* Cu [Fm-3m], (110) surface, 7.5 Å film: WC work function 4.54 eV; vs experiment: work function = 4.48 eV (fcc, single crystal, (110) face, photoemission)
* TiWAl$_6$ (010) surface [C2/m, no. 12], 9.5 Å film: PW91 work function 4.08 eV